DFT results

Calculations on B hopping along Si²⁺-O-Si³⁺ at a Si(001)/SiO2 interface, model A (across 20: Si-O-Si 147°) with charge +1 with PET-MAD (a learned potential) yield a formation energy relative to the atom in crystalline Si and a host with the same charge of 2.24 eV and a migration barrier of 0.932 eV.